First-principles data

| formula | symmetry | functional | resistivity at 300 K of a square wire 8 nm wide [μΩ cm] |
|---|---|---|---|
| hexagonal CInTiZr | No. 187 | PBEsol | 18.8 |
| cubic GeLi<sub>2</sub>Pt | No. 216 | PBEsol | 22.6 |
| orthorhombic SiSnY | No. 63 | PBEsol | 20.5 |
| NaZr2CO2 | P-3m1 | PBEsol | 27.5 |
| tetragonal Li<sub>3</sub>PdTl<sub>2</sub> | No. 123 | PBEsol | 18.3 |
| PdGaO2 | R-3m | PBEsol | 12.3 |
| hexagonal TiAs (titanium monoarsenide) | No. 194 | PBEsol | 53.6 |